Relaxed structures from a DFT study of an O vacancy near the interface of HfO2 on Ge(001)

They can include metastable forms and reference structures, such as a clean host or a free molecule. Learned potentials proposed many of the starting structures, and made any amorphous part.

A periodic cell (Ge176H8Hf74O171, charge +2), relaxed in HSE06:
429
Lattice="11.3521 11.3521 0 -11.3521 11.3521 0 -0.0988 -0.4446 27.7928" pbc="T T T"
Ge -0.256 20.145 0.438
Ge 0.369 2.475 0.518
Ge -5.543 7.95 0.52
Ge 5.929 7.943 0.499
Ge -0.272 8.74 0.474
Ge 0.286 13.677 0.487
Ge -3.273 5.521 0.594
Ge -2.591 11.248 0.636
Ge -8.695 11.42 0.617
Ge -3.149 16.859 0.558
Ge 3.338 4.994 0.671
Ge 2.624 11.313 0.666
Ge 8.79 11.275 0.711
Ge -6.214 14.598 0.682
Ge 5.074 14.564 0.671
Ge 3.253 16.303 0.661
Ge -1.564 7.011 1.7
Ge -4.284 9.765 1.714
Ge -1.497 18.376 1.677
Ge 7.103 9.774 1.754
Ge 4.246 6.892 1.942
Ge -7.14 12.733 1.936
Ge 4.178 12.686 1.933
Ge 1.411 15.364 1.916
Ge 4.159 18.218 1.94
Ge 1.484 4.103 1.966
Ge 1.279 9.836 2.03
Ge 1.289 21.271 1.976
Ge -1.257 1.39 2.083
Ge -1.329 12.693 2.078
Ge 6.878 15.429 2.084
Ge -4.417 15.486 2.075
Ge -0.075 5.598 3.167
Ge -5.687 11.215 3.199
Ge 5.666 11.219 3.211
Ge -0.053 16.931 3.151
Ge -2.898 8.401 3.265
Ge 2.792 8.378 3.286
Ge -2.84 19.747 3.263
Ge 2.758 19.76 3.261
Ge 2.756 13.998 3.443
Ge -2.876 14.092 3.36
Ge 8.485 14.095 3.363
Ge 5.637 5.604 3.496
Ge -0.023 11.236 3.525
Ge -8.56 14.026 3.459
Ge 5.586 16.944 3.482
Ge 0.014 22.616 3.537
Ge -1.45 4.222 4.716
Ge 1.355 6.954 4.672
Ge -7.123 9.829 4.67
Ge 4.239 9.83 4.684
Ge -4.286 12.606 4.697
Ge 7.075 12.605 4.706
Ge -1.444 15.569 4.704
Ge 1.349 18.316 4.658
Ge -4.298 7.037 4.776
Ge 7.099 7.05 4.783
Ge -1.509 9.786 4.772
Ge -7.145 15.486 4.816
Ge 4.171 15.47 4.811
Ge -1.477 21.15 4.772
Ge 1.392 12.648 4.908
Ge -9.93 12.671 4.92
Ge 2.765 5.572 6.143
Ge -0.042 8.373 6.126
Ge -5.681 14.048 6.141
Ge 5.664 14.055 6.14
Ge 2.759 16.942 6.145
Ge -0.027 19.725 6.136
Ge -0.048 2.793 6.192
Ge -2.864 5.62 6.17
Ge -5.726 8.451 6.168
Ge 5.651 8.454 6.161
Ge -8.477 11.217 6.214
Ge -2.893 11.243 6.164
Ge 2.865 11.22 6.209
Ge 8.473 11.237 6.166
Ge -0.048 14.147 6.188
Ge -2.838 16.968 6.175
Ge 4.197 7.004 7.524
Ge 1.383 9.79 7.539
Ge -4.278 15.506 7.535
Ge -1.469 1.332 7.569
Ge -4.286 4.159 7.55
Ge 1.39 4.195 7.605
Ge -1.443 7.012 7.607
Ge -4.289 9.852 7.593
Ge 7.073 9.853 7.597
Ge -7.063 12.664 7.612
Ge -1.478 12.694 7.56
Ge 4.275 12.676 7.611
Ge 1.38 15.561 7.607
Ge -1.425 18.365 7.617
Ge 4.183 18.363 7.557
Ge 1.398 21.141 7.558
Ge -0.025 -0.116 8.947
Ge 5.624 5.579 8.924
Ge -0.026 11.249 8.926
Ge -2.854 2.776 8.989
Ge 2.841 2.761 8.978
Ge -5.728 5.589 8.955
Ge -0.021 5.604 9.015
Ge -8.565 8.407 9.023
Ge 2.783 8.386 8.968
Ge -2.846 8.47 9.019
Ge 8.516 8.464 9.019
Ge -5.651 11.26 9.038
Ge 5.687 11.258 9.022
Ge -2.857 14.143 8.987
Ge 2.84 14.144 8.986
Ge -0.015 16.965 9.047
Ge 1.402 1.312 10.319
Ge -4.309 7.026 10.347
Ge 7.041 7.011 10.316
Ge 4.207 9.816 10.33
Ge 1.383 12.691 10.3
Ge -1.397 4.164 10.41
Ge 4.232 4.204 10.42
Ge 1.367 7.025 10.447
Ge -7.107 9.83 10.383
Ge -4.218 12.705 10.415
Ge 7.105 12.706 10.407
Ge -1.432 15.541 10.428
Ge -1.392 9.883 10.455
Ge 9.951 9.874 10.479
Ge 4.227 15.578 10.461
Ge 1.363 18.39 10.499
Ge -2.827 5.664 11.72
Ge 5.584 8.369 11.728
Ge -8.523 11.287 11.733
Ge 2.805 11.279 11.674
Ge 0.034 2.685 11.79
Ge -5.731 8.401 11.81
Ge -5.658 14.12 11.787
Ge 0.01 14.066 11.774
Ge 5.67 14.095 11.809
Ge -2.866 17.042 11.762
Ge 2.73 5.563 11.855
Ge 0.027 8.479 11.932
Ge -2.725 11.393 11.875
Ge 8.56 11.361 11.866
Ge 2.76 16.976 11.923
Ge -0.01 19.823 11.991
Ge 6.976 9.925 13.02
Ge -4.093 4.093 13.096
Ge -4.257 9.946 13.06
Ge -7.138 12.729 13.144
Ge 4.139 12.696 13.118
Ge -4.111 15.45 13.137
Ge 4.156 6.973 13.223
Ge 1.295 15.515 13.25
Ge 1.339 4.123 13.293
Ge -1.408 6.99 13.277
Ge -9.825 9.936 13.3
Ge 1.495 9.98 13.265
Ge -1.347 1.393 13.372
Ge -7.185 7.048 13.351
Ge -1.276 12.747 13.415
Ge -1.52 18.401 13.37
Ge -5.44 5.664 14.286
Ge -5.54 16.949 14.338
Ge -5.763 11.235 14.436
Ge 5.46 11.169 14.436
Ge -0.534 5.087 14.506
Ge -3.074 8.371 14.46
Ge 8.021 8.376 14.532
Ge -0.555 16.477 14.502
Ge -2.276 3.319 14.582
Ge 3.144 8.759 14.582
Ge 2.657 13.965 14.582
Ge -2.265 14.68 14.581
Ge 0.343 0.178 14.738
Ge 2.693 2.552 14.676
O 6.692 7.148 14.707
O -4.441 7.178 14.674
Ge -8.113 8.893 14.744
Ge 0.394 11.533 14.86
O -6.841 10.068 15.241
O 4.362 9.976 15.253
H 6.274 11.862 15.542
O -9.772 12.668 15.504
H -5.014 11.979 15.564
O 1.614 12.768 15.556
O 3.799 14.669 15.651
H -0.062 5.365 15.916
H -0.093 16.761 15.927
O -5.407 5.228 16.009
O -5.59 16.567 16.079
O 2.511 8.44 16.163
O -3.171 8.786 16.198
O 7.551 8.912 16.164
O -0.31 10.775 16.236
O -7.858 14.186 16.207
O -0.244 22.166 16.2
O -2.726 3.011 16.262
O 3.012 5.585 16.33
O -2.71 14.44 16.273
O 3.15 17.269 16.296
O -8.689 8.832 16.4
O -2.765 5.892 16.691
O -2.965 17.359 16.699
Hf -4.556 7.078 16.804
Hf 6.503 7.152 16.88
O -0.024 7.858 17.011
O -6.157 8.083 17.077
O 4.792 7.946 17.333
Hf 4.071 15.815 17.314
Hf 1.907 6.873 17.401
O 4.227 12.027 17.351
O 0.389 19.417 17.435
Hf -3.862 4.174 17.484
Hf 4.011 9.776 17.545
O 2.092 10.617 17.529
O -7.223 11.783 17.469
O -3.269 11.933 17.538
O -5.573 14.379 17.522
O 5.751 14.409 17.481
Hf -3.827 15.584 17.524
Hf 4.058 4.458 17.556
O 8.06 11.882 17.59
Hf 2.101 18.374 17.556
Hf -8.934 12.876 17.708
O -1.744 20.19 17.668
Hf -7.09 9.641 17.792
O 2.304 14.651 17.822
O 0.349 5.596 17.883
Hf 0.332 9.653 17.937
O -5.133 10.351 17.919
O 5.98 10.354 17.861
Hf 2.349 12.596 17.863
O 0.33 17.085 17.915
Hf -3.209 9.873 18.013
Hf -5.183 12.466 18.016
Hf 6.104 12.489 17.997
Hf -1.448 18.202 18.034
Hf -0.039 21.275 17.962
Hf 7.954 9.864 18.119
O 2.204 3.396 18.201
Hf -1.414 6.626 18.199
O -5.41 5.664 18.341
O 0.5 1.011 18.409
O -5.417 16.94 18.441
O -3.569 7.751 18.506
Hf -1.607 12.866 18.506
Hf -1.745 1.548 18.621
O 7.519 7.789 18.561
O -1.409 10.734 18.601
O 0.457 12.604 18.637
O -8.396 8.309 18.836
O -0.895 14.833 18.849
O 2.882 16.898 18.822
O -0.925 3.397 18.895
O 2.937 5.733 18.877
O 1.913 8.332 18.855
O -2.983 5.251 18.986
O -3.341 14.085 18.953
O 7.935 14.097 18.968
O -2.836 16.671 19.021
O 9.821 10.829 19.134
Hf 0.974 15.565 19.062
O -1.113 8.37 19.187
Hf 0.795 4.289 19.366
O 3.957 9.878 19.602
O -10.137 10.161 19.574
O -8.463 12.539 19.719
O -6.968 10.087 19.806
Hf -4.494 6.489 19.941
O 5.641 12.249 19.895
O 2.788 12.449 19.863
O -7.079 15.051 19.92
O -1.132 18.498 19.941
O 0.624 10.27 20.015
O -5.44 12.307 19.958
O 4.234 15.043 19.968
Hf -4.509 17.83 19.988
O -0.945 5.79 20.144
O -3.372 10.099 20.07
O 7.505 10.287 20.079
Hf -2.322 15.237 20.436
Hf -2.294 3.996 20.487
Hf -10.299 12.065 20.547
O -1.381 12.819 20.538
O -1.648 1.597 20.642
O -5.238 8.202 20.625
O 5.957 8.173 20.621
Hf -1.44 9.71 20.648
Hf -8.599 9.148 20.721
Hf 2.379 9.084 20.738
O 1.183 14.348 20.697
O 1.073 2.73 20.81
Hf 3.46 5.406 20.838
Hf 5.592 10.253 20.791
Hf 0.948 12.307 20.828
Hf 3.41 16.739 20.813
O 1.257 16.906 20.822
Hf -6.888 13.373 20.935
O 1.345 5.31 21.038
Hf -5.231 10.299 21.015
Hf 4.399 13.412 21.009
Hf 9.141 10.761 21.175
O -3.458 5.48 21.347
O -3.57 16.62 21.302
O -5.96 5.757 21.414
O 3.284 7.338 21.358
O 3.402 18.673 21.36
O 5.365 5.802 21.5
O -0.89 15.995 21.575
Hf -0.322 18.155 21.675
O -1.972 8.188 21.878
O -9.276 10.87 21.914
O -0.902 3.998 22.023
Hf -0.466 6.517 22.014
O 0.697 8.251 21.987
O 0.915 19.751 21.973
O -2.006 20.353 21.958
O -3.361 3.127 22.105
O 4.044 9.539 22.096
O 1.837 10.817 22.093
O 10.983 11.279 22.055
O -7.137 9.522 22.201
O -0.77 10.857 22.24
O -3.11 14.328 22.171
Hf -6.198 7.719 22.433
Hf 5.078 7.729 22.439
O -3.51 11.46 22.378
O -6.034 11.729 22.422
O 5.252 11.721 22.366
O 3.032 13.115 22.432
Hf -2.002 12.654 22.51
O -8.188 13.186 22.501
O -5.935 14.428 22.5
Hf 0.82 15.347 22.473
O 2.856 15.812 22.525
Hf 1.111 3.802 22.623
O 3.122 4.416 22.587
O 8.17 11.773 22.572
O 5.212 14.53 22.628
Hf -4.646 4.55 22.764
O -4.655 9.226 22.849
O 6.603 9.344 22.772
O 0.194 13.297 22.816
Hf -1.761 2.075 22.914
Hf -4.553 15.813 22.852
O -1.831 18.063 23.052
O 6.801 6.745 23.341
Hf 0.551 21.238 23.284
O -4.647 6.679 23.402
Hf 0.528 9.727 23.449
Hf -7.795 11.257 23.373
Hf 3.425 11.264 23.432
O 0.27 2.124 23.519
O 0.711 5.66 23.51
O -1.832 6.334 23.528
Hf 8.338 8.324 23.59
O 0.437 17.127 23.576
Hf -3.008 8.135 23.732
Hf 6.606 11.18 23.937
Hf -7.425 14.566 23.974
Hf 3.608 14.593 23.984
Hf -4.693 11.198 24.059
O -9 9.802 24.238
O -6.801 7.499 24.349
O 2.378 9.669 24.278
O 4.657 7.471 24.395
O -1.015 20.465 24.382
O -2.012 3.412 24.514
O -1.074 8.955 24.459
O -1.158 14.878 24.535
O 1.59 15.014 24.514
O -1.762 12.399 24.561
O -3.49 15.831 24.617
O -6.081 16.04 24.605
O 1.939 3.66 24.668
O -4.182 4.625 24.746
O 4.832 10.498 24.74
O 9.376 12.354 24.713
Hf -1.636 16.917 24.692
O -6.462 10.477 24.773
O 2.685 12.75 24.809
O -3.339 9.929 24.91
O 7.962 9.958 24.911
O -8.219 12.746 24.924
O -4.331 13.013 24.86
Hf 0.572 13.192 24.881
O 4.581 16.107 24.882
O 0.299 11.131 24.984
O 6.719 12.913 25.007
O -11.032 11.22 25.053
Hf -2.165 5.358 25.232
Hf 1.135 1.707 25.305
Hf -5.427 6.263 25.327
Hf 6.244 6.385 25.3
O -3.093 18.376 25.335
Hf 1.449 17.061 25.446
Hf 1.394 5.639 25.474
O -3.346 7.035 25.524
Hf 3.611 8.787 25.625
Hf -7.765 8.858 25.585
Hf -1.59 10.604 25.626
Hf 9.773 10.608 25.602
Hf -2.715 14.004 25.582
O 2.174 7.406 25.739
O 2.166 18.831 25.751
Hf 8.295 13.635 25.855
O -0.417 5.644 26.162
O -0.34 17.21 26.159
O -0.226 2.442 26.676
O -6.215 7.802 26.688
O 5.314 7.833 26.652
O -0.433 13.548 26.656
O 2.636 4.846 26.875
O 2.459 16.135 26.897
H 0.363 19.368 26.936
O -2.835 4.09 27.012
H 0.356 7.893 26.996
O -2.775 11.771 26.954
O 8.546 11.88 27.067
H 5.473 13.746 27.057
H -5.858 13.78 27.055
O -2.751 15.264 27.147
O -8.085 9.948 27.229
O 3.276 9.844 27.282
O -4.736 6.038 27.643
O -1.444 9.662 27.589
O 9.885 9.726 27.585
O -9.826 12.243 27.587
O -4.559 17.432 27.556
O 1.389 12.035 27.724
